Computed values

ordered Ge$_{0.5}$Si$_{0.5}$O$_{2}$ (001) surface (P$\bar{4}$2$_{1}$m), 16.7 Å film by DFT-PBE => electron affinity (EA) 5.33 eV
Al$_{3}$NiPtTi (010) surface (Amm2), 7.8 Å film by PET-OMat-S (machine-learned potential) => γ$_{surf}$ 1.56 J m-2
I$_{4}$PbSn (P2/m) by r2SCAN+rVV10 => calculated band gap 2.16 eV
Au$_{4}$In$_{6}$Rb (P$\bar{6}$m2) by DFT-r2SCAN => N(E) within ~0.4 eV of E$_{F}$ 0.324 states/eV per atom
GeO$_{3}$Ti (R$\bar{3}$), 2D form, 2 layers by DFT (LDA) => energy of cleavage 0.28 J m-2
hcp Al (11$\bar{2}$0) surface (P6$_{3}$/mmc), 8.5 Å film by DFT (LDA) => calculated band gap 0.00 eV [expt.: bulk Al (Fm-3m): band gap = 0 eV (a metal, no gap)]
OSZn$_{2}$ (110) surface (P4/mmm), 7.1 Å film by revPBE => E$_{vac}$ − E$_{VBM}$ 4.88 eV
OsS$_{2}$ (100) surface (Pnnm), 18.0 Å film by DFT-PBEsol => E$_{vac}$ − E$_{F}$ 4.95 eV